| crystal | case | method | remark | result |
|---|---|---|---|---|
| surface reaction CH3CH2I* → CH3CHI* + H* over Rh(111) in the presence of 1.9 adsorbed acac groups per nm² | 1.57 nm² cell, acac: acetylacetonate | rev-vdW-DF2 | this method missed its lab check on clean surfaces' barriers | activation barrier from the adsorbed reactant 0.74 eV; reverse activation barrier from the separately adsorbed products 0.68 eV |
| reaction Ir(CH2CHCHCH2)(Cp)* → Ir(CH2CHCCH2)(Cp)* + H* on Ir(111) precovered with 5.6 NH per nm² | 1.61 nm² cell | r2SCAN+rVV10//rev-vdW-DF2 | the same calculation in rev-vdW-DF2 missed its lab check on clean surfaces' barriers; the layer rearranges into a lower form than its reference; the layer has a lower arrangement that the search missed; counts from the reactant's rearranged layer; the top may be too high, as its layer is in a higher form than the reactant's; the search may have missed a lower arrangement of the layer | activation barrier from the adsorbed reactant 0.97 eV |